| compound | case | functional | remark | result |
|---|---|---|---|---|
| otherwise H-covered 3C-SiC(001)-2×1 | reaction SiHCl3(g) → SiCl3* + H* (dissociative adsorption) at the two atoms of one dimer (bare Si and bare Si), 1.52 nm² cell | r2SCAN+rVV10 | this method missed its lab check on barriers | forward reaction barrier from the adsorbed state 0.40 eV; relative energy of the transition state (zero = separated reactants) -0.11 eV; reverse activation barrier Ea(rev) 2.80 eV; energetic span of the reaction path (largest rise from any state to a later one) 0.40 eV |
| gaseous Zr(NMe2)3(SMe)⁺ | doublet, cation of: tris(dimethylamido)(methanethiolato)zirconium | ωB97X-D3(BJ) | - | maximum Hirshfeld spin population (α − β) of one N(CH₃)₂ fragment 0.93; Hirshfeld spin population of the methanethiolate ligand 0.03 |